{"compound": "tetragonal ordered MgTe0.8S0.2", "space_group": "No. 119", "system": "(118) slab", "method": "r2SCAN+rVV10", "surface energy [J/m2]": 0.55}
{"compound": "cubic CdZr3N", "space_group": "No. 221", "system": "(100) slab", "method": "r²SCAN", "surface energy [J/m2]": 1.69}
{"compound": "monoclinic Pt4La2B", "space_group": "No. 11", "system": "(011) slab", "method": "PBEsol", "surface energy [J/m2]": 1.32}
{"compound": "orthorhombic HgLiAsO4", "space_group": "No. 63", "system": "(100) slab", "method": "r²SCAN", "surface energy [J/m2]": 0.30}
{"compound": "tetragonal ordered CdTe0.25Se0.25S0.5", "space_group": "No. 121", "system": "(001) slab", "method": "r2SCAN+rVV10", "surface energy [J/m2]": 0.59}
{"compound": "TiZn2Ga", "space_group": "P4/mmm", "system": "(111) surface", "method": "r²SCAN", "surface energy [J/m2]": 1.73}
{"compound": "cubic K3SbS4", "space_group": "No. 217", "system": "(100) slab", "method": "r²SCAN", "surface energy [J/m2]": 0.27}
{"compound": "orthorhombic Ga2SrTe4", "space_group": "No. 66", "system": "(010) slab", "method": "r²SCAN", "surface energy [J/m2]": 0.33}
{"compound": "Na15Pb4", "space_group": "I-43d", "system": "(100) surface", "method": "r²SCAN", "surface energy [J/m2]": 0.36}
{"compound": "double perovskite TaScBa2O6", "system": "(210) slab", "method": "r²SCAN", "surface energy [J/m2]": 1.39}
{"compound": "cubic spinel Ga2ZnO4", "system": "(100) slab", "method": "PBEsol", "surface energy [J/m2]": 1.25}
{"compound": "1T-TaS2", "system": "(0001) slab", "method": "r²SCAN", "surface energy [J/m2]": 0.05}
{"compound": "HoGa3", "space_group": "P63/mmc", "system": "(10-12) surface", "method": "r²SCAN", "surface energy [J/m2]": 1.09}
{"compound": "Ti3ZnB4", "space_group": "Pmmm", "system": "(001) surface", "method": "r²SCAN", "surface energy [J/m2]": 2.10}
{"compound": "tetragonal Bi8Lu7LaO32", "space_group": "No. 79", "system": "(001) slab", "method": "r²SCAN", "surface energy [J/m2]": 1.15}
{"compound": "χ-Co3W", "system": "(20-21) slab", "method": "r²SCAN", "surface energy [J/m2]": 2.99}
{"compound": "K2NiF4-type Ca2GeO4", "system": "(110) slab", "method": "r2SCAN+rVV10", "remark": "may be polar", "surface energy [J/m2]": 2.60}
{"compound": "La4PtO8", "space_group": "C2/m", "system": "(31-1) surface", "method": "r2SCAN+U+rVV10", "remark": "perhaps lowered by a distortion", "surface energy [J/m2]": 1.11}
{"compound": "tetragonal HfY4N5", "space_group": "No. 87", "system": "(001) slab", "method": "r²SCAN", "surface energy [J/m2]": 1.18}
{"compound": "cubic NiFeV6", "space_group": "No. 200", "system": "(210) slab", "method": "r²SCAN", "surface energy [J/m2]": 2.94}
{"compound": "monoclinic RuSn7Pb8Te16", "space_group": "No. 8", "system": "(20-1) slab", "method": "r2SCAN+rVV10", "surface energy [J/m2]": 0.35}
{"compound": "Sc2Co5GaB2", "space_group": "P4/mbm", "system": "(110) surface, no spin", "method": "PBEsol", "surface energy [J/m2]": 2.49}
{"compound": "monoclinic Au3F8", "space_group": "No. 14", "system": "(100) slab", "method": "r2SCAN+D4", "surface energy [J/m2]": 0.19}
{"compound": "orthorhombic InCs3As2", "space_group": "No. 72", "system": "(121) slab", "method": "r2SCAN+rVV10", "surface energy [J/m2]": 0.30}